Computed values

At the r2SCAN level, the Sn-N pair (Sn_Hf–N_O) in monoclinic HfO2 (P2_1/c) (charge +2, at a 3-fold site of O, C1 symmetry, atom: the defect's N, with 1 O and 2 Hf as neighbours) shows a largest principal self-force constant with all other atoms frozen of 30.6 eV/Å², a self-force constant along the middle principal axis with the rest of the lattice frozen of 17.7 eV/Å² and an on-site IFC (softest axis, other atoms fixed) of 6.32 eV/Å².
According to HSE06+D3(BJ)//r²SCAN+rVV10, Fe 4-atom cluster on α-cristobalite SiO2(101) with 4.9 F per square nanometre (lowest-energy structure found, unreacted with the surface) (remark: the same calculation in r2SCAN+rVV10 missed its lab check; rests on an intact structure that is metastable against reacting with the surface) has an energy per atom to break the cluster up completely into isolated adatoms on the surface of 1.03 eV, an average binding energy per atom of the supported cluster, free-atom reference (positive = bound) of 1.25 eV and an energy required to break up into separate 2- and 2-atom clusters on the surface of 2.42 eV.
At the LDA level, a bilayer of GaSe-type Ga2SSe (Se-Ga-Ga-S from the bottom) on GaSe sliding from AbbA BaaB to AbbA CbbC stacking (stacking listed bottom to top, anions in uppercase, layers strained to a common in-plane lattice constant) (remark: not checked against measurements) shows a peak interlayer shear stress (out of AbbA BaaB stacking) of 280 MPa.
According to r2SCAN, cleavage on the (10-14) plane of AlN (P63mc) (wurtzite structure, cut between atomic planes 0.38 Å apart, with Al outermost on both sides) (remark: may depend on the slab's thickness) has a largest local moment μ_max in the unrelaxed, widely separated halves of 0.57 μB.
According to r²SCAN-D4/SMD//B3LYP-D4, aqueous-phase scission of the zirconium–oxygen bond in Zr(OH)F2-OZr(OH)3 (a molecular model for ZrO2) by H2O2 (whose oxygen–oxygen bond stays intact) (explicit solvation by 3 further H2O, 1 mol dm⁻³ etchant, mechanism in which the metal first coordinates the new ligand) (remark: this method missed its lab check; includes the metal's uptake of water; the metal may hold too few waters; forms with a further bridge, which can be much lower, were left out) has a relative Gibbs energy of the pre-reactive complex (25 °C, separated reactants as zero) of -81.4 kJ mol⁻¹, a Gibbs free energy of the first transition state (Zr-O bond formation) relative to the separated reactants at 25 °C of -66.1 kJ mol⁻¹, a G_rel of the 1st intermediate (intact bond, new metal-bound group other than H2O, T = 25 °C, referenced to separated reactants) of -91.7 kJ mol⁻¹, a Gibbs free energy of the second intermediate (bond intact, new non-water ligand on the metal) relative to the separated reactants at 25 °C of -114.2 kJ mol⁻¹, a ΔG(TS3, 2 H transfers) vs. separated reactants at 25 °C of -72.2 kJ mol⁻¹ and a G(INT3) − G(separated reactants) at 25 °C with the bond intact and a new non-water group bound to the metal of -126.8 kJ mol⁻¹.
According to RPBE//rev-vdW-DF2, atomic H adsorbed on Ru(10-15) precovered with 1.2 dmbd per nm² (1.69 nm² cell, dmbd: 2,3-dimethylbutadiene) (remark: the same calculation in rev-vdW-DF2 missed its lab check on clean surfaces; the clean surface's cell may differ in width) has an adsorption energy relative to that on the clean surface (positive = destabilized) of -0.04 eV.
At the r²SCAN (VASP) level, P_Ag at the (111) CTB in Ag (Fm-3m) (vs. its position in the bulk host) (remark: not checked against measurements) shows a relative energy of the site with local hexagonal stacking at a distance of 0.0 Å from the middle of the fault of -0.024 eV, a site energy ΔE in a cubic (ABC) stacking environment, 2.4 Å from the central plane of the planar defect of -0.015 eV and a site energy ΔE in a cubic (ABC) stacking environment, 4.8 Å from the central plane of the planar defect of -0.001 eV.
At the r²SCAN+rVV10 with HSE06 band edges level, a Pd atom occupying a Ge lattice site (Pd_Ge) in cristobalite-like GeSe2 (I-42d) shows a 0–0 transition energy for electron capture starting from charge state 0 of 1.46 eV, a structural relaxation energy after a defect of charge 0 captures an electron of 0.21 eV, a mean phonon energy ħω for electron capture at q = 0 of 23 meV, a lower bound on the Huang–Rhys factor S for electron capture in charge state 0 of 9.1, a classical electron capture barrier for charge state 0 of 1.91 eV and a PL FWHM (300 K, electron capture, initial charge 0) of 0.25 eV.
According to DD-PBE0 on HSE06 geometries, a B-site vacancy (V_B) in hexagonal BN (at the measured lattice, charge 0, spin 1/2, about C2v symmetry, nucleus: B with 3 N at 1.44 to 1.45 Å, 3.72 Å from the atom with the most spin, mean of 2 alike) (remark: may be spin-contaminated) has an a_iso(¹¹B) of 8.68 MHz, an A_dip(¹¹B) (A∥ = A_iso + 2A_dip) of 1.37 MHz, a ¹¹B quadrupolar coupling constant C_Q of 3.72 MHz and an integrated spin magnetization in the atom's Voronoi volume of 0.007 electrons.
At the RPBE on rescaled r²SCAN geometries level, an unsupported (01-12) film with a thickness of 0.42 nm, made of Pt2Al3 (P-3m1) (number of atomic layers: 6, T: 300 K, transport axis: [2-1-10]) (remark: not checked against measurements) shows a ballistic conductance per unit width of 4.31 G₀/nm, a specific ballistic conductance G_b/A of 0.779 ×10¹⁵ S/m², an area-normalized ballistic conductance relative to bulk of 1.64 and a conductivity ratio σ/σ_bulk assuming equal, constant relaxation times of 1.19.
According to HSE06-D3(BJ)//r²SCAN+rVV10, the reaction H2(g) + Cl* → H* + HCl(g) (exchange with a surface group; the molecule's H atom bonds to the surface group's Cl atom, and the rest of the molecule stays on the surface) at a surface In atom on otherwise clean InP(110) surface (next to an H-covered P atom, in-plane cell area 1.47 nm²) (remark: not checked against measurements) has an E(separated products) − E(separated reactants) of 1.22 eV.
At the LAK on r²SCAN geometries level, an O atom (bonded to 2 In and 2 Zn; 2.87 Å from the defect) at an O vacancy holding one H (charge -1; as H on metal; the missing O was bonded to 3 In; nearest metals In at 1.9 Å, In at 2.0 Å, In at 2.7 Å, Zn at 3.0 Å and Zn at 3.1 Å) in a-In-Zn-O (cation ratio In:Zn = 2:1) (remark: such values missed their lab check; a learned potential made the glass; it may ionize in a larger cell; metals trap two of the electrons, and in HSE06 such forms are almost never as stable as charge +1) shows a ¹⁷O quadrupole coupling constant (C_Q) of 3.05 MHz.